gas-phase ion-pair formation e⁻ + PdCp → Pd⁺ + Cp⁻ + e⁻
functional: PBE0-D3(BJ)//ωB97X-D3(BJ)
remark: not checked against measurements; a structure keeps a stray imaginary mode
thermochemical reaction threshold ΔE(0 K): 8.42 eV

the gas-phase dissociative electron attachment e⁻ + CCl3Br → CCl2Br + Cl⁻
functional: ωB97M-V//ωB97X-D3(BJ)
remark: not checked against measurements
thermochemical reaction threshold ΔE(0 K): -0.66 eV